First-principles data

* CdI2-type hafnium disulfide, Pb_Hf center: r²SCAN+rVV10 nearest-neighbour Pb–S distance, charge state 0 2.65 Å, lead displacement from the lattice site in the 0 charge state 0.00 Å, nearest-neighbour Pb–S distance, charge state -1 2.71 Å, lead displacement from the lattice site in the -1 charge state 0.02 Å, nearest-neighbour Pb–S distance, charge state -2 2.75 Å, lead displacement from the lattice site in the -2 charge state 0.02 Å